Task: estimate the r²SCAN result for a-La<sub>0.65</sub>Hf<sub>0.35</sub>O<sub>1.177</sub>N<sub>0.332</sub> (remark: a learned potential made the glass).
Answer: ε<sub>s</sub> 26.7

Q: What does r²SCAN give for a-Si<sub>0.77</sub>Ca<sub>0.23</sub>O<sub>0.322</sub>N<sub>0.965</sub> (remark: a learned potential made the glass)?
A: The ε<sub>s</sub> is 10.0.

Q: What does r²SCAN give for amorphous Zn51In39Si10 oxide (remark: a learned potential made the glass)?
A: The ε<sub>s</sub> is 12.8.

Task: estimate the r²SCAN result for a-Si<sub>0.79</sub>B<sub>0.21</sub>O<sub>0.813</sub>N<sub>0.721</sub> (remark: a learned potential made the glass).
Answer: ε<sub>s</sub> 5.76

Task: estimate the r²SCAN result for amorphous Zr58Zn25Nb17 oxide (remark: a learned potential made the glass).
Answer: ε<sub>s</sub> 22.3

Task: estimate the r²SCAN result for amorphous 63.9SiO<sub>2</sub>·23.1B<sub>2</sub>O<sub>3</sub>·12.9P<sub>2</sub>O<sub>5</sub> (remark: a learned potential made the glass).
Answer: ε<sub>s</sub> 3.92

Task: estimate the r²SCAN result for amorphous 62TiO<sub>2</sub>·38ZrO<sub>2</sub> (remark: a learned potential made the glass).
Answer: ε<sub>s</sub> 28.2

Q: What does r²SCAN give for a-Zr<sub>0.62</sub>Hf<sub>0.38</sub>O<sub>1.042</sub>N<sub>0.639</sub> (remark: a learned potential made the glass)?
A: The ε<sub>s</sub> is 28.2.

Q: What does r²SCAN give for amorphous 60.5HfO<sub>2</sub>·31.4SiO<sub>2</sub>·8.1Sc<sub>2</sub>O<sub>3</sub> (remark: a learned potential made the glass)?
A: The ε<sub>s</sub> is 13.2.

Q: What does r²SCAN give for amorphous 67.8SiO<sub>2</sub>·17Na<sub>2</sub>O·15.2MgO (remark: a learned potential made the glass)?
A: The ε<sub>s</sub> is 5.88.

Q: What does r²SCAN give for amorphous 63.9Al<sub>2</sub>O<sub>3</sub>·36.1SiO<sub>2</sub> (remark: a learned potential made the glass)?
A: The ε<sub>s</sub> is 7.73.

Q: What does r²SCAN give for a-Si<sub>0.67</sub>La<sub>0.2</sub>Zr<sub>0.13</sub>O<sub>1.051</sub>N<sub>0.566</sub> (remark: a learned potential made the glass)?
A: The ε<sub>s</sub> is 12.5.

Q: What does r²SCAN give for amorphous 44.6Al<sub>2</sub>O<sub>3</sub>·20.7K<sub>2</sub>O·26.4SiO<sub>2</sub>·8.3SrO (remark: a learned potential made the glass)?
A: The ε<sub>s</sub> is 7.22.

Task: estimate the r²SCAN result for a-Ge<sub>28</sub>Te<sub>23</sub>Se<sub>49</sub> (remark: a learned potential made the glass).
Answer: ε<sub>s</sub> 12.1

Task: estimate the r²SCAN result for amorphous 23.5Ta<sub>2</sub>O<sub>5</sub>·39.5HfO<sub>2</sub>·37ZrO<sub>2</sub> (remark: a learned potential made the glass).
Answer: ε<sub>s</sub> 20.1

Q: What does r²SCAN give for amorphous 41.4ZrO<sub>2</sub>·40.2HfO<sub>2</sub>·18.3Y<sub>2</sub>O<sub>3</sub> (remark: a learned potential made the glass)?
A: The ε<sub>s</sub> is 20.8.

Task: estimate the r²SCAN result for amorphous 81La<sub>2</sub>O<sub>3</sub>·19Al<sub>2</sub>O<sub>3</sub> (remark: a learned potential made the glass).
Answer: ε<sub>s</sub> 22.9

Q: What does r²SCAN give for amorphous Ge29Sb24As17Se30 (remark: a learned potential made the glass)?
A: The ε<sub>s</sub> is 23.0.

Task: estimate the r²SCAN result for amorphous 44HfO<sub>2</sub>·18.7La<sub>2</sub>O<sub>3</sub>·14.7Nb<sub>2</sub>O<sub>5</sub>·22.7SrO (remark: a learned potential made the glass).
Answer: ε<sub>s</sub> 20.0

Q: What does r²SCAN give for amorphous Al55Y30Si9Hf6 oxide (remark: a learned potential made the glass)?
A: The ε<sub>s</sub> is 12.3.

Task: estimate the r²SCAN result for amorphous 56.2Ta<sub>2</sub>O<sub>5</sub>·43.8TiO<sub>2</sub> (remark: a learned potential made the glass).
Answer: ε<sub>s</sub> 20.4

Q: What does r²SCAN give for amorphous Sb39Si21Te40 (remark: a learned potential made the glass)?
A: The ε<sub>s</sub> is 28.9.

Task: estimate the r²SCAN result for amorphous Sn69Si23In8 oxide (remark: a learned potential made the glass).
Answer: ε<sub>s</sub> 11.4

Q: What does r²SCAN give for a-Si<sub>0.4</sub>Al<sub>0.31</sub>Hf<sub>0.29</sub>O<sub>1.208</sub>N<sub>0.425</sub> (remark: a learned potential made the glass)?
A: The ε<sub>s</sub> is 9.54.